DFT results

the second transition state in the aqueous cleavage of the Ta-O bond of TaO(OH)2-OTaO(OH)2 (a cluster model of Ta2O5) by two HF, 3 further explicit waters, etchant at 1 mol/L, its parts already together, a path on which the metal first binds the new group; at this point: Ta-F forms and H transfer by B3LYP-D4/C-PCM -> Ta–O_LG distance (LG: leaving group) 1.907 Å, magnitude of the imaginary wavenumber 84 1/cm, Ta-F distance (forming bond) 3.364 Å, angle of the bond being formed to the leaving-group bond 69 degrees
MgCl2(10-14), ligand transfer Cl* + Hacnac → acnac* + HCl (acnac = 4-iminopent-2-en-2-olate), which hands acnac to a top Mg atom (originally bonded to 5 Cl), lateral cell area of 1.56 nm² by r2SCAN+rVV10 (remark: the product has a lower form) -> d_O-Mg (new bond, product) 1.92 Å
wurtzite GaN co-doped with Zn (25% of cation sites) and W (8.33% of cation sites), unstressed, one Ga32Zn12W4N48 SQS, uniform polarity inversion across the flat-layer hexagonal state by GGA-PBEsol (remark: not checked against measurements; an electronic state is unsure; a structure has almost no gap, so the k-mesh may be too coarse) -> polarisation switching barrier 318.2 meV per formula unit, total energy change on polarization reversal with the dopant configuration frozen 13.8 meV per formula unit
substitutional In on an Hf site near the amorphous HfO2/amorphous InGa3Zn2O8 interface, d = 0.4 Å from interface 1 into a-HfO2, local coordination 6 × O by HISS (remark: one site in one model; a metastable level in HSE06; the same calculation in HSE06 missed its lab check) -> (0/-1) charge transition level above the VBM of amorphous InGa3Zn2O8 1.89 eV
SiMe4 adsorbed on hydroxylated bixbyite In2O3(111), with 3.4 bridging OH per nm², intact molecule, surface coverage 0.56 nm^-2 by HSE06-D3//r2SCAN+rVV10 (remark: not checked against measurements) -> adsorption energy, defined as E(adsorbate/surface) − E(surface) − E(free adsorbate) -0.69 eV
hydrogen-terminated silicon (111) surface with a single hydrogen atom on every outermost silicon atom, ordered monolayer of the alkene C9H10 (Si-H* + R-CH=CH2 → Si-CH2CH2R*, R = benzyl) by BEEF-vdW on rev-vdW-DF2 geometries (remark: this kind of calculation missed its lab check) -> most stable coverage by energy per molecule (among 3.13, 3.91 and 5.21) 3.13 molecules/nm²
a-In–Ga–Zn–O with cation ratio In:Ga:Zn = 1:3:6, O atom (bonded to 1 In and 3 Zn; 3.34 Å from the defect) at interstitial H (charge -1; as a hydroxyl; nearest metals Ga at 2.5 Å, Zn at 2.7 Å, Ga at 2.8 Å, Zn at 2.9 Å and In at 2.9 Å) by r²SCAN (remark: such values missed their lab check; a learned potential made the glass; metals trap two of the electrons, and in HSE06 such forms are almost never as stable as charge +1; includes a lasting rearrangement of the glass) -> nuclear quadrupole coupling constant C_Q of ¹⁷O -2.24 MHz, EFG tensor asymmetry 0.61
polar orthorhombic ZrO2(001) thin film (space group Pca2_1) with silicon-terminated WSi2(001) top and bottom electrodes shorted together, 8 cation planes thick, tetragonal WSi2 strained to fit the film, abrupt single-domain model, polarization counted from cubic fluorite, polarized from bottom to top, with one O moved from the film's outermost layer into the electrode at the bottom interface, one per 53 Å², neutral cell by PBEsol on r2SCAN+rVV10 geometries (remark: the same calculation in r2SCAN+rVV10 missed its lab check) -> energy to transfer that O atom into the electrode 3.40 eV